cobalt metal (Co) (space group P63/mmc, hexagonal), decohesion at a (0001) layer of sulfur atoms substituting for cobalt, 4.78 S atoms/nm² (1 per 4 primitive surface cells), charge-neutral supercell, cleaved between atomic layers 1.98 Å apart
functional: r²SCAN on rescaled PBEsol geometries
remark: the same calculation in PBEsol missed its lab check
segregation energy per S atom from the bulk to the relaxed fracture surface (negative for an embrittler): -2.18 eV
change in relaxed work of separation ΔW_sep/W_sep,0 relative to the pure crystal: -37.8 %

molybdenum (Mo) (space group Im-3m, cubic), decohesion at a (110) layer of sulfur atoms substituting for molybdenum, 3.56 S atoms/nm² (1 per 4 primitive surface cells), charge-neutral supercell, cleaved between atomic layers 2.23 Å apart
functional: PBEsol on rescaled r²SCAN geometries
remark: the same calculation in r2SCAN missed its lab check
segregation energy per S atom from the bulk to the relaxed fracture surface (negative for an embrittler): -2.39 eV
change in relaxed work of separation ΔW_sep/W_sep,0 relative to the pure crystal: -22.0 %